First-principles data

| formula | space group | system | theory | result |
|---|---|---|---|---|
| BaCaAg | P21/c | (100) surface, ending in Ba over Ag | r2SCAN | outward relaxation of surface Ba atoms relative to the slab center 0.10 Å |
| OSc4Y(010) surface | Cmcm | Y-terminated, with Sc beneath | r2SCAN | outward relaxation of surface Y atoms relative to the slab center 0.09 Å |
| Ni7PtSi8(001) surface | P-1 | Ni4Si4-terminated, with Ni3PtSi4 beneath | r2SCAN | outward relaxation of surface Si atoms relative to the slab center -0.08 Å; outward relaxation of surface Ni atoms relative to the slab center -0.17 Å |
| CoPd5 | Cmmm | (131) surface, ending in CoPd5 over CoPd5 | r2SCAN | outward relaxation of surface Pd atoms relative to the slab center 0.00 Å; outward relaxation of surface Co atoms relative to the slab center -0.13 Å |
| CuGa3Yb(10-2) surface | C2/m | CuGa3Yb-terminated, with CuGa3Yb beneath | r2SCAN | outward relaxation of surface Cu atoms relative to the slab center -0.02 Å; outward relaxation of surface Yb atoms relative to the slab center -0.12 Å |
| Ba3Lu2O7(001) surface | I4/mmm | O-terminated, with Ba beneath | r2SCAN | outward relaxation of surface O atoms relative to the slab center 0.10 Å |
| FePd2(103) surface | I4/mmm | FePd2-terminated, with FePd2 beneath | r2SCAN | outward relaxation of surface Fe atoms relative to the slab center -0.13 Å |
| ordered Mg0.5Zn1.5Ga(011) surface | Immm | Zn-terminated, with Mg beneath | r2SCAN | outward relaxation of surface Zn atoms relative to the slab center -0.86 Å |
| L10 FePd(100) surface | P4/mmm | terminated by half a plane of Fe, with Pd beneath | r2SCAN | outward relaxation of surface Fe atoms relative to the slab center -0.24 Å |
| Ba3Gd2O7(101) surface | I4/mmm | terminated by half a plane of Ba, with O beneath | r2SCAN | outward relaxation of surface Ba atoms relative to the slab center -0.38 Å |
| ZrAl3-type InPd3(101) surface | - | terminated by half a plane of Pd, with Pd, Pd and In beneath | r2SCAN | outward relaxation of surface Pd atoms relative to the slab center -0.26 Å |
| CaIn2O4 | Fd-3m | (100) surface, ending in half a plane of Ca over 2 O | r2SCAN | outward relaxation of surface Ca atoms relative to the slab center -0.78 Å |